First-principles data

| Compound | Symmetry | Theory | Remark | Result | observed |
|---|---|---|---|---|---|
| TlLaO2 | R-3m | r²SCAN+rVV10 | - | volume 19 Å³/atom | - |
| V3O5F | Pmn21, orthorhombic | r²SCAN+U+rVV10 | - | volume 10 Å³/atom | - |
| KNiF2 | P4/mmm, tetragonal | r²SCAN+U | - | volume 15 Å³/atom | - |
| Sc3PS3 | Pm-3m | DFT-HSE06 | - | computed direct gap E_g^dir 0.48 eV | - |
| NaLiCo3S4 | P3m1, trigonal | r²SCAN+rVV10 | - | volume 18 Å³/atom | - |
| Ba2B5O9Cl | Cc, monoclinic | DFT-r2SCAN | - | density ρ 3.69 g/cm³; E_compound − E_competing phases 35 meV atom⁻¹; E_coh per atom 6.47 eV/atom | Ba2B5O9Cl (Pnn2): density = 3.75 g/cm³ (Eu-doped) |
| LiTa3B6 | Amm2, orthorhombic | DFT-PBE | - | density ρ 10.34 g/cm³; E_coh per atom 6.92 eV/atom; N(E_F) 0.52 per eV per atom | - |
| RuVF6 | P-1 | r²SCAN+U | the magnetic order is undecided | magnetization M 0.1 μB per atom | - |